DFT results

At the PBEsol+DMFT level, Fe<sub>4</sub>GaAl<sub>5</sub>(110) surface (space group P4/mmm) (film thickness 4.1 Å) shows a largest screened d-shell local moment in the paramagnetic phase of 1.671 μ_B, a highest instantaneous on-site magnetic moment of the d electrons of 2.249 μ_B and a mass enhancement factor of 3.940. According to PBEsol+DMFT, a Se atom occupying a S lattice site in NiAs-type TiS (12.5% Se doping) has a largest screened d-shell local moment in the paramagnetic phase of 0.236 μ_B and a highest instantaneous on-site magnetic moment of the d electrons of 1.629 μ_B. At the PBEsol+DMFT level, a neutral Sn vacancy (6-fold site) in Co<sub>3</sub>Sn<sub>2</sub> (space group R-3m) (30-atom supercell) shows a largest screened d-shell local moment in the paramagnetic phase of 0.932 μ_B and a highest instantaneous on-site magnetic moment of the d electrons of 1.618 μ_B. According to PBEsol+DMFT, K<sub>3</sub>CrH<sub>6</sub> (space group Fm-3m) has a largest screened d-shell local moment in the paramagnetic phase of 3.305 μ_B and a highest instantaneous on-site magnetic moment of the d electrons of 3.480 μ_B. According to PBEsol+DMFT, a neutral Rh-on-Hf antisite in HfRh2Co (space group P4/mmm) (32-atom cell) has a largest screened d-shell local moment in the paramagnetic phase of 1.326 μ_B and a highest instantaneous on-site magnetic moment of the d electrons of 1.806 μ_B. According to PBEsol+DMFT, a Cr atom occupying a Mo lattice site in TaMoN (space group P4/nmm) (1 in every 8 substituted) has a largest screened d-shell local moment in the paramagnetic phase of 0.100 μ_B and a highest instantaneous on-site magnetic moment of the d electrons of 1.889 μ_B. According to PBEsol+DMFT, NbCo<sub>2</sub>Ni(0001) surface (space group R-3m) (film thickness 12.3 Å) has a largest screened d-shell local moment in the paramagnetic phase of 0.488 μ_B, a highest instantaneous on-site magnetic moment of the d electrons of 1.777 μ_B and a mass enhancement factor of 1.687. At the PBEsol+DMFT level, Fe substituting for Ca in scheelite-type CaMoO4 (space group I41/a) (1 in 4) shows a largest screened d-shell local moment in the paramagnetic phase of 3.912 μ_B and a highest instantaneous on-site magnetic moment of the d electrons of 3.926 μ_B. According to PBEsol+DMFT, a Ti atom occupying a Mn lattice site in CrMnAs (space group P4/nmm) (1 in every 8 substituted) has a largest screened d-shell local moment in the paramagnetic phase of 2.584 μ_B and a highest instantaneous on-site magnetic moment of the d electrons of 3.042 μ_B. At the PBEsol+DMFT level, VTaO<sub>4</sub> (space group C2/m) shows a largest screened d-shell local moment in the paramagnetic phase of 1.929 μ_B and a highest instantaneous on-site magnetic moment of the d electrons of 2.134 μ_B. At the PBEsol+DMFT level, RhCo<sub>3</sub>Ag<sub>2</sub> (space group P1) shows a largest screened d-shell local moment in the paramagnetic phase of 1.277 μ_B, a highest instantaneous on-site magnetic moment of the d electrons of 1.770 μ_B and a mass enhancement factor of 3.173. At the PBEsol+DMFT level, LiNi2P2 (space group I4/mmm) shows a largest screened d-shell local moment in the paramagnetic phase of 0.070 μ_B and a highest instantaneous on-site magnetic moment of the d electrons of 0.990 μ_B. At the PBEsol+DMFT level, the (100) surface of Pt3Ni7 (space group C2/m) (12.8 Å film) shows a largest screened d-shell local moment in the paramagnetic phase of 0.722 μ_B, a highest instantaneous on-site magnetic moment of the d electrons of 1.065 μ_B and a mass enhancement factor of 2.197. At the PBEsol+DMFT level, Rb<sub>2</sub>PdH<sub>4</sub>(100) surface (space group I4/mmm) (film thickness 15.0 Å) shows a largest screened d-shell local moment in the paramagnetic phase of 0.015 μ_B and a highest instantaneous on-site magnetic moment of the d electrons of 0.661 μ_B. At the PBEsol+DMFT level, CrPd<sub>5</sub>Au<sub>6</sub>(001) surface (space group Immm) (film thickness 11.9 Å) (remark: not the ground state) shows a largest screened d-shell local moment in the paramagnetic phase of 4.459 μ_B and a highest instantaneous on-site magnetic moment of the d electrons of 4.525 μ_B. At the PBEsol+DMFT level, a Mn atom occupying an Ag lattice site in AgInSe<sub>2</sub> (space group R-3m) (14.3% Mn doping) shows a largest screened d-shell local moment in the paramagnetic phase of 4.796 μ_B and a highest instantaneous on-site magnetic moment of the d electrons of 4.818 μ_B. At the PBEsol+DMFT level, a neutral Sr-on-Ti antisite defect in Sr<sub>2</sub>TiTaO<sub>6</sub> (space group Fm-3m) (40-atom supercell) shows a largest screened d-shell local moment in the paramagnetic phase of 0.202 μ_B and a highest instantaneous on-site magnetic moment of the d electrons of 1.260 μ_B. According to PBEsol+DMFT, a S atom occupying an O lattice site (next to 1 Ni) in NiBi<sub>2</sub>O<sub>6</sub> (space group P4<sub>2</sub>/mnm) (1 in every 24 substituted) has a largest screened d-shell local moment in the paramagnetic phase of 1.811 μ_B and a highest instantaneous on-site magnetic moment of the d electrons of 1.873 μ_B. According to PBEsol+DMFT, a Mn atom occupying a Cu lattice site in SrCu<sub>4</sub>Sn (space group F-43m) (1 in every 16 substituted) has a largest screened d-shell local moment in the paramagnetic phase of 3.606 μ_B and a highest instantaneous on-site magnetic moment of the d electrons of 3.702 μ_B. According to PBEsol+DMFT, Ti<sub>3</sub>Nb<sub>3</sub>C<sub>2</sub>As<sub>2</sub> (space group Cm) has a largest screened d-shell local moment in the paramagnetic phase of 0.087 μ_B, a highest instantaneous on-site magnetic moment of the d electrons of 1.712 μ_B and a mass enhancement factor of 1.118. At the PBEsol+DMFT level, a Cu atom occupying a W lattice site in 2H-WSe<sub>2</sub> (space group P6<sub>3</sub>/mmc) (1 in every 8 substituted) shows a largest screened d-shell local moment in the paramagnetic phase of 0.000 μ_B and a highest instantaneous on-site magnetic moment of the d electrons of 0.330 μ_B. According to PBEsol+DMFT, Ba<sub>3</sub>MnSn<sub>2</sub>O<sub>9</sub> (space group P-3m1) has a largest screened d-shell local moment in the paramagnetic phase of 3.021 μ_B and a highest instantaneous on-site magnetic moment of the d electrons of 3.218 μ_B. According to PBEsol+DMFT, CaNiO<sub>3</sub>(100) surface (space group I4/mcm) (film thickness 7.6 Å) has a largest screened d-shell local moment in the paramagnetic phase of 0.231 μ_B, a highest instantaneous on-site magnetic moment of the d electrons of 1.276 μ_B and a mass enhancement factor of 1.245. According to PBEsol+DMFT, a neutral Ag vacancy in Pd<sub>4</sub>Ag (space group R-3m) (35-atom supercell) has a largest screened d-shell local moment in the paramagnetic phase of 0.146 μ_B and a highest instantaneous on-site magnetic moment of the d electrons of 0.721 μ_B. At the PBEsol+DMFT level, Heusler Co<sub>2</sub>MnGa shows a largest screened d-shell local moment in the paramagnetic phase of 3.294 μ_B and a highest instantaneous on-site magnetic moment of the d electrons of 3.506 μ_B. According to PBEsol+DMFT, La<sub>2</sub>NiAgZn(010) surface (space group P2<sub>1</sub>/m) (film thickness 9.0 Å) has a largest screened d-shell local moment in the paramagnetic phase of 0.037 μ_B, a highest instantaneous on-site magnetic moment of the d electrons of 1.017 μ_B and a mass enhancement factor of 1.037. At the PBEsol+DMFT level, Cr<sub>4</sub>Cu<sub>2</sub>CN (space group Pmm2) shows a largest screened d-shell local moment in the paramagnetic phase of 0.853 μ_B, a highest instantaneous on-site magnetic moment of the d electrons of 2.252 μ_B and a mass enhancement factor of 1.594. At the PBEsol+DMFT level, a P atom occupying an O lattice site (next to 2 Ta) in Ba<sub>2</sub>TaRuO<sub>6</sub> (space group P4/mmm) (1 in every 24 substituted) shows a largest screened d-shell local moment in the paramagnetic phase of 0.815 μ_B and a highest instantaneous on-site magnetic moment of the d electrons of 1.482 μ_B. According to PBEsol+DMFT, a (110)-oriented film of CrTi<sub>2</sub>Te<sub>4</sub> (thickness t ≈ 7 Å (ordered-cell indices)) has a largest screened d-shell local moment in the paramagnetic phase of 4.057 μ_B and a highest instantaneous on-site magnetic moment of the d electrons of 4.178 μ_B. At the PBEsol+DMFT level, NbCoTe2 (space group Cmce) shows a largest screened d-shell local moment in the paramagnetic phase of 0.315 μ_B, a highest instantaneous on-site magnetic moment of the d electrons of 1.738 μ_B and a mass enhancement factor of 1.369. According to PBEsol+DMFT, a Fe atom occupying a Sn lattice site in Sn<sub>2</sub>TiO<sub>4</sub> (space group P4<sub>2</sub>/mbc) (1 in every 8 substituted) has a largest screened d-shell local moment in the paramagnetic phase of 3.831 μ_B and a highest instantaneous on-site magnetic moment of the d electrons of 3.863 μ_B. According to PBEsol+DMFT, RbMnO<sub>2</sub> (space group P-1) (remark: not the ground state) has a largest screened d-shell local moment in the paramagnetic phase of 3.885 μ_B and a highest instantaneous on-site magnetic moment of the d electrons of 3.970 μ_B.